Calculated properties

With LAK on r2SCAN+rVV10 geometries, we obtain for γ-InSe (R3m) doped with N on 2% of the Se sites (3.4×10²⁰ cm⁻³) (bulk van der Waals crystal, ordered neutral dopants on the site next to 3 In in the layer's lower half along z, lattice fixed at undoped-host r2SCAN+rVV10 values, 3m site, without spin-orbit coupling) (remark: not checked against measurements; another form is close in energy, and other methods may prefer it; its carriers are neither clearly free nor bound; the valence band edge is ill-defined) a shift of the lowest minority-spin VBM-derived level upon doping of -0.218 eV, a spectral weight of the lowest-energy component of the split valence band maximum in the minority-spin channel of 44 %, a dopant-induced shift ΔE of the second-lowest sublevel of the minority-spin valence-band edge of 0.244 eV and a share of the valence-band-edge spectral weight in its second-lowest split component (minority spin) of 53 %.
With r2SCAN+rVV10 on rescaled rev-vdW-DF2 geometries, we obtain for O absorbed interstitially just beneath the Ti$_{5}$Si$_{3}$(0001) surface with Si/Ti termination (weakest-bound of 2 O_ads per cell (4.2 nm⁻²) taken to its lowest-energy O_sub site ≤ 2.15 Å deep, the rest remaining O_ads) (remark: the same calculation in rev-vdW-DF2 missed its lab check on pure metals; the slab may have a lower magnetic state) a ΔE vs. O(ads) of -1.53 eV.
Calculations on gaseous W(CH3)3Br2 with ωB97M-V//ωB97X-D3(BJ) yield a ground-state spin multiplicity of 2.
With ωB97X-D3(BJ), we obtain for the gas-phase protonolysis SnCl$_{2}$ + CH$_{3}$CH(CH$_{3}$)OH → Sn(CH$_{3}$CH(CH$_{3}$)O)Cl + HCl an entropy of reaction at 298 K and 1 bar of -26.5 J/(mol K) and a zero-point vibrational energy contribution to the heat of reaction of -10.9 kJ mol⁻¹.
With rev-vdW-DF2, we obtain for SiCl$_{3}$/TaSi$_{2}$(10$\bar{1}$2) (Si-terminated, Si precoverage 7.9 nm⁻²) (periodic surface cell of 1.53 square nanometres) a shortest silicon-silicon bond from adsorbate to surface of 2.35 angstrom and a length of the longest Cl-Si bond within the adsorbed species of 2.07 angstrom.
With harmonic transition-state theory on rev-vdW-DF2, we obtain for the reaction TiCpCl3* + SiI3* → TiCpCl2* + SiClI3* on Si-terminated C49-TiSi2(021) (axes a < c < b) (remark: this method missed its lab check on barriers; the surface itself rearranges; only an estimate, as no saddle converged; further bonds break past the saddle) a log10 of the site-normalized backward rate constant in s⁻¹ at unit coverages, 300 °C of 6.4.
Calculations on a recoiling O atom in HfO2 (monoclinic baddeleyite structure, axes a < b < c, β = 99°, bonded to 4 Hf, 192-atom cell at 0 K, kicked along [1 0.58 -0.25], 31° from pointing at a bonded neighbour, on a line that passes 1.0 Å from the O atom 2.8 Å ahead, one trajectory after a recoil of 35.7 eV) with r2SCAN molecular dynamics yield a recoil atom displacement after 313.05 fs of 2.64 angstrom and a recoil atom displacement after 470.54 fs of 3.32 angstrom.
With r2SCAN+rVV10 on rev-vdW-DF2 geometries, we obtain for an ordered monolayer of the phosphonic acid C18H39O3P (R-PO(OH)2 → RPO3H* + ½ H2, R = octadecyl) on bare RuAl(110) (3.19 molecules per nm², 2 per cell) (remark: not checked against measurements; r2SCAN+rVV10's magnetism here may be an artefact) a per-molecule reaction energy ΔE$_{r}$ (from the uncoated surface and gaseous reactant, ΔE$_{r}$ < 0 favorable) of -3.53 eV and a surface work function prior to functionalisation of 4.81 eV.
Calculations on the aqueous oxidation of the Si-Si bond of SiF-Si at a corner of a ten-atom cage cut from silicon and capped with H, as on a (111) face (a cluster model of silicon) by peracetic acid with HF (3 additional explicit water molecules, 1 M preassociated etchant, stepwise oxidation) with B3LYP-D4/C-PCM (remark: this method missed its lab check) yield a Gibbs free energy rise ΔG (25 °C, between the two barrier-defining points of ωB97M-V) of 79.7 kJ mol⁻¹.
With r2SCAN ΔSCF on r2SCAN+rVV10 geometries, we obtain for a C atom (bonded to O and Co, and to Ir of the surface; one of 3 alike) of intact adsorbed Co(CO)3(NO) on Ir(111) (clean surface) (surface coverage 0.98 nm⁻²) (remark: not checked against measurements; at best metastable, as a reacted form is lower) a C 1s CLS with the bare substrate's work function added, vs. gaseous Co(CO)$_{3}$(NO) (C site bonded to O and Co) of -2.37 eV, an initial-state part of the C 1s shift (relative to C bonded to O and Co in gaseous Co(CO)3(NO), after adding the adsorbate-free surface's work function) of 0.64 eV and a final-state (screening) part of the C 1s shift (relative to C bonded to O and Co in gaseous Co(CO)3(NO), after adding the adsorbate-free surface's work function) of -3.01 eV.
With r2SCAN, we obtain for a Ga atom (bonded to 4 O; 3.00 Å from the defect) at an O vacancy holding two H (charge 0; as two H on metals; the missing O was bonded to 2 Ga and 1 Zn; nearest metals Ga at 1.7 Å, Zn at 1.8 Å, Ga at 2.1 Å, Ga at 3.0 Å and Ga at 3.3 Å) in non-crystalline Ga-Zn oxide of metal composition Ga:Zn = 2:1 (remark: such values missed their lab check; a learned potential made the glass) a C_Q (e²qQ/h) of ⁷¹Ga of 13.3 MHz and an EFG asymmetry parameter η of 0.30.
With r2SCAN, we obtain for an O atom (of a hydroxyl; neighbours Zn at 2.00 Å (which has 3 O), In at 2.14 Å (5 O); H at 0.963 Å; 0.96 Å from the defect) at interstitial H (charge -1; as a hydroxyl; nearest metals Zn at 2.6 Å, In at 2.7 Å, Ga at 3.4 Å, Ga at 3.5 Å and Zn at 3.6 Å) in low-density amorphous InGaZnO$_{4}$ (5.24 g/cm³) (remark: not checked against measurements; a learned potential made the glass; metals trap two of the electrons, and in HSE06 such forms are almost never as stable as charge +1; includes a lasting rearrangement of the glass; without the cell's charged background, about 0.2 eV higher per unit of positive charge; with the core hole its sign may differ) an initial-state O 1s core-level binding energy shift relative to the O average in the defect-free film of 0.65 eV and an initial-state O 1s core-level binding energy shift relative to the same atom in the defect-free structure of 1.10 eV.
With PBE0-D3(BJ)//ωB97X-D3(BJ), we obtain for the abstraction RhH(CO)$_{4}$(g) + F(g) → Rh(CO)$_{4}$(g) + HF(g) (remark: the same calculation in ωB97M-V missed its lab check on transition metals' reaction enthalpies) an enthalpy of reaction at 298 K of -278.1 kJ mol⁻¹.
Calculations on an O atom (bonded to 3 In and 1 Zn; 2.30 Å from the defect) at two interstitial H from a split H2 (charge 0; as one H on metal and a hydroxyl; the metals nearest to either H are Zn at 1.7 Å, Zn at 2.0 Å, In at 2.5 Å, In at 2.6 Å and In at 2.6 Å) in amorphous indium gallium zinc oxide with an atomic ratio of In:Ga:Zn = 5:1:3 with HSE06 on r2SCAN geometries (remark: such values missed their lab check; a learned potential made the glass) yield an oxygen-17 quadrupolar coupling C_Q of 3.13 MHz.
With HSE06, we obtain for an O vacancy near the interface of ZrO2/SiO2 on Si(001) (0.1 Å into the amorphous SiO2 from interface 3, the second interface of SiO2 with ZrO2, at a site bonded to 3 Zr) (remark: one site in one model) a spin-only total magnetic moment of the supercell, charge state 0 of 0.00 μ_B and a minimum Zr–Zr distance across the vacancy (q = 0) of 3.09 angstrom.
With LAK on r2SCAN geometries, we obtain for an O atom (bonded to 1 In and 3 Zn; 2.95 Å from the defect) at interstitial H (charge -1; as a hydroxyl; nearest metals Zn at 2.6 Å, Zn at 2.6 Å, Zn at 2.6 Å, Ga at 2.6 Å and Zn at 2.8 Å) in amorphous In-Ga-Zn oxide (In:Ga:Zn = 1:3:6) (remark: such values missed their lab check; a learned potential made the glass; it may ionize in a larger cell; metals trap two of the electrons, and in HSE06 such forms are almost never as stable as charge +1; includes a lasting rearrangement of the glass) an oxygen-17 quadrupolar coupling C_Q of 2.14 MHz.